With DFT (LDA), we obtain for wurtzite AlN co-doped with Ca (8.33% of cation sites) and Zr (8.33% of cation sites) ((0001)-oriented film at -2% epitaxial strain, biaxial, one Al40Ca4Zr4N48 special quasirandom structure, uniform switching through the hexagonal layered (h-BN-type) phase) (remark: not checked against measurements) a polarisation switching barrier of 474.8 meV per formula unit, a total energy change on polarization reversal with the dopant configuration frozen of 17.4 meV per formula unit and a spontaneous polarisation along c, taken as half the switched charge of 134.2 μC/cm2.
Calculations on the reaction Si3H8* + Cl* → SiH3SiH2SiH2* + HCl* on Ru/Si-terminated CsCl-type RuSi(110) precovered with 7.2 Cl per nm² (surface cell area 0.97 nm²) with rev-vdW-DF2 (remark: the barrier may be too high, as the path starts above the reactants' lowest state; the layer rearranges into a higher form than its reference, and a lower one may exist; the barrier may be too low, as DFT didn't follow the whole path) yield a r(Si···H) of the scissile bond in the transition structure of 1.90 Å, a hydrogen-chlorine distance in the activated complex (bond being formed) of 1.52 Å, a magnitude of the TS imaginary frequency with the slab atoms held fixed of 396 cm-1, a Bader charge on the adsorbate in the transition state (net) of 0.00 e and a zero-point energy correction to the forward activation energy of -0.05 eV.
Calculations on wurtzite GaN containing 16.7 at.% chromium relative to total cations (fully relaxed, single Ga40Cr8N48 SQS) with DFT (LDA) (remark: not checked against measurements) yield a unit-cell edge length a of 3.157 Å and a cell length c of 5.129 Å.
With DFT-r2SCAN, we obtain for Zn on Al's site next to a vacancy of N in wurtzite AlN in P63mc (net spin 1 μB at charge -1 and 0 μB at charge -2) (remark: one charge would lose its carrier to a band; this method missed its lab check) a (-/2-) level relative to the valence band maximum of 4.92 eV and a (-/2-) level's depth below the conduction band minimum of -0.01 eV.
Calculations on gaseous CoCp2 (name: bis(cyclopentadienyl)cobalt) with G0W0@ωB97X-D3(BJ)//ωB97X-D3(BJ) (remark: not checked against measurements; a ground state's spin is unsure) yield a binding energy of occupied level 13, counted from the highest, with levels of like energy grouped of 13.0 eV, a binding energy of occupied level 14, counted from the highest, with levels of like energy grouped of 13.0 eV, a binding energy of occupied level 15, counted from the highest, with levels of like energy grouped of 13.6 eV, a binding energy of occupied level 16, counted from the highest, with levels of like energy grouped of 13.7 eV, a binding energy of occupied level 17, counted from the highest, with levels of like energy grouped of 13.8 eV and a binding energy of occupied level 18, counted from the highest, with levels of like energy grouped of 13.8 eV.
With RPBE//rev-vdW-DF2, we obtain for the splitting of surface-bound HCOOH into surface-bound HCOO and one hydrogen adatom on iridium (111) precovered with methylcyclopentadienyl at an areal density of 1.9 nm⁻² (surface cell area 1.61 nm²) (remark: the reactant is unbound in this method, so this means little) a transition-state energy relative to the adsorbed reactant of 0.12 eV.
Calculations on the etch step (*N)2(*NH)Si(CF3) + HF(g) → (*N)2SiF(CF3) + *NH2 (HF breaking the Si-N back bond (to *NH)) on β-Si3N4(0001) slab capped with 6.0 NH2/nm² and 6.0 NH/nm² (1.50 nm² surface cell) with rev-vdW-DF2//r²SCAN+rVV10 (remark: r2SCAN+rVV10 missed its lab check on barriers; a higher saddle may lie on the way; the path runs on past a lower adduct) yield an intrinsic activation barrier (referenced to the adsorbed reactants) of 2.02 eV.
With DFT-HSE06, we obtain for a Ga vacancy near the interface of SiO2 on GaN(1-100) (0.6 Å into the GaN from interface 2, at a site bonded to 3 N + 1 O) (remark: one site in one model; a nearby site is lower; a lower state of another sort isn't counted; includes a wider rearrangement of the stack; not converged with the cell's size; this method missed its lab check) a U_eff (q = -1) of -0.40 eV and a U_eff (q = -2) of -0.26 eV.